First-principles data

Formula	Space group	System	Method	ΔH_sol(V on Zr site) [eV]	Heat of solution of vanadium on the zirconium sublattice at the solubility limit [eV]	Relaxation volume of V on the Zr site [Å^3]
Zr2GaC	P63/mmc	dilute V solute	r2SCAN meta-GGA	0.09	0.57	-9.3